First-principles data

Compound; Case; Method; Remark; Quadrupole coupling constant C_Q of ¹¹⁵In [MHz]; η (EFG)
amorphous InGaZnO4; "In atom (bonded to 6 O; 3.89 Å from the defect) at an O vacancy holding one H (charge +1; as H on metal; the missing O was bonded to 2 In and 2 Zn; nearest metals Zn at 1.9 Å, In at 2.0 Å, In at 2.4 Å, Zn at 2.5 Å and Zn at 3.8 Å)"; r²SCAN; "such values missed their lab check, which had only other elements; a learned potential made the glass"; 281; 0.34